Computed values

formula, space group, theory, calculated lowest direct band-gap energy E_dir [eV]
BiAlO3, R3m, PBE0@PBE, 4.763